With r2SCAN, we obtain for monoclinic Zn$_{11}$AgSc (#12) a real part of the dielectric function at 633 nm of -4.2 and an Im(ε) at 633 nm of 26.
Calculations on monoclinic SnAgBa$_{3}$ (#11) with r2SCAN yield a Bader volume averaged over Ba sites of 35.0 Å3, a Bader volume averaged over Ag sites of 36.7 Å3 and a Bader volume averaged over Sn sites of 62.4 Å3.
Calculations on monoclinic Bi$_{2}$TbTl$_{3}$S$_{6}$ (#12) with r2SCAN+rVV10 shifted to the HSE06 gap yield a n$_{∞}$ of 3.16, an ε$_{∞}$ of 9.98, a real part of the complex refractive index at 589 nm of 3.79, a long-wavelength Δn of 0.041, a birefringence (λ = 589 nm) of 0.042 and an absorption threshold for vertical transitions at α = 1 μm⁻¹ of 2.13 eV.
With r2SCAN with spin–orbit coupling, we obtain for Ba2Sr3Sb4 (P21/c) a valence-band spin-splitting energy of 0.00 meV, a coefficient α of the SOC-induced valence-band spin splitting of 0.00 eV Å, a magnitude of the conduction-band spin splitting of 0.00 meV and a spin-splitting parameter α of the conduction band of 0.00 eV Å.
Calculations on La3Y2Mg (P4/mmm) with r2SCAN yield an atomic volume of 34.7 A^3/atom.
Calculations on Au3Ga2Al (Pmmn) with r2SCAN yield a computed band gap with SOC of 0.00 eV.
Calculations on Rb2HgZn2Se4 (C2/m) with r2SCAN+rVV10 yield a ΔE$_{hull}$ of 39 meV atom⁻¹, a cohesive energy of 2.76 eV per atom, a volumetric mass density of 5.54 g/cc and a formation enthalpy with spin-orbit coupling of -0.914 eV per atom.
Calculations on tetragonal Zn$_{12}$La (#139) with r2SCAN yield a Bader volume averaged over La sites of 21.8 Å3 and a Bader volume averaged over Zn sites of 15.2 Å3.
With r2SCAN+rVV10 shifted to the HSE06 gap, we obtain for hexagonal Ge$_{3}$Sb$_{2}$O$_{9}$ (#176) a n$_{∞}$ of 1.86, an ε$_{∞}$ of 3.47, a real part of the complex refractive index at 589 nm of 1.90, a long-wavelength Δn of 0.050, a birefringence (λ = 589 nm) of 0.056 and an Abbe number of 33.
With HSE06, we obtain for Sn3Te3Se (P21/m) a computed band-gap energy of 0.00 eV.
Calculations on SrSiH6 (R-3m) with r2SCAN yield a principal EFG component V$_{zz}$ at the H site of 1.00 ×10²¹ V/m², a η of the EFG at H of 0.30, a magnitude of e²qQ/h at the H site of 0.069 MHz and a maximum hydrogen nuclear quadrupole resonance (NQR) frequency of 0.057 MHz.
With r2SCAN, we obtain for tetragonal AuCs$_{2}$H$_{5}$ (#107) a shortest Au–H distance of 1.64 Å and a shortest Cs–H distance of 3.15 Å.
With r2SCAN+rVV10, we obtain for rhombohedral RhAg$_{2}$LiBr$_{6}$ (#146) a hole effective mass in the ab plane of 2.4 mₑ and a hole eff. mass (c direction) of 1.8 mₑ.
With r2SCAN shifted to the HSE06 gap, we obtain for TmYO2(CN2) (P3m1) (remark: 4f levels left out) an absorption threshold for vertical transitions at α = 1 μm⁻¹ of 6.02 eV, a computed onset energy in excess of the band gap E$_{g}$ of 0.78 eV, an absorption threshold for vertical transitions at α = 10 μm⁻¹ of 6.32 eV, an α$_{direct}$ at λ = 589 nm of 0.00 per μm and a photovoltaic efficiency limit of a 0.5 μm film from direct optical transitions of 0.0 %.
Calculations on Ti6MnP2 (P-62m) with r2SCAN yield an elastic stiffness C11 of 273 GPa, an elastic stiffness C12 of 103 GPa, an elastic stiffness C13 of 91.1 GPa, an elastic stiffness C33 of 188 GPa and an elastic stiffness C44 of 102 GPa.
With HSE06, we obtain for CeP5O14 (P1) a computed band-gap energy of 4.75 eV.
Calculations on monoclinic In$_{5}$Zn$_{2}$Zr$_{4}$ (#10) with r2SCAN yield a 5p-projected electron count per In site in the occupied bands of 2.3 and an occupied In 5p band center relative to the Fermi level of -2.88 eV.
With r2SCAN+rVV10, we obtain for tetragonal Hf$_{5}$Ba$_{6}$S$_{16}$ (#139) an elastic stiffness C11 of 159 GPa, an elastic stiffness C12 of 35.2 GPa, an elastic stiffness C13 of 37.4 GPa, an elastic stiffness C33 of 146 GPa, an elastic stiffness C44 of 31.3 GPa and an elastic stiffness C66 of 36.9 GPa.
Calculations on tetragonal SnZrY (#129) with r2SCAN yield a bare conduction-electron plasma energy E$_{p}$ of 2.66 eV, a minimum unscreened ħω_p over polarizations of 1.49 eV, a lowest plasmon frequency of 14.45 eV, a solar absorptance at zero transmittance of 51 %, a visible light transmission (VLT) through a 10 nm film of 23 % and a hyperbolic spectral bandwidth Δ(ħω) of 0.00 eV.
With r2SCAN with spin–orbit coupling, we obtain for triclinic C$_{12}$H$_{16}$N$_{2}$O$_{5}$S (#2) a valence-band spin-splitting energy of 0.00 meV, a coefficient α of the SOC-induced valence-band spin splitting of 0.00 eV Å, a magnitude of the conduction-band spin splitting of 0.00 meV and a spin-splitting parameter α of the conduction band of 0.00 eV Å.
Calculations on cubic Mn$_{11}$Si$_{5}$ (#221) with r2SCAN yield a 3d-projected electron count per Mn site in the occupied bands of 6.0, an occupied Mn 3d band center relative to the Fermi level of -2.42 eV, a 3p-projected electron count per Si site in the occupied bands of 3.0 and an occupied Si 3p band center relative to the Fermi level of -4.79 eV.
Calculations on rhombohedral PaKP$_{2}$ (#166) with r2SCAN+rVV10 yield a band center ε_3p − E$_{VBM}$ of occupied P states of -1.19 eV.
Calculations on Zr6FePd2 (P-62m) with r2SCAN yield a shortest Zr–Fe distance of 2.52 Å and a shortest Zr–Pd distance of 2.90 Å.
Calculations on Ba3Ga2Si2 (Immm) with r2SCAN yield a color coordinate L* of 69, a colour parameter a* of 2, a CIELAB b* (+ yellow, − blue) of -5 and a C* of 6.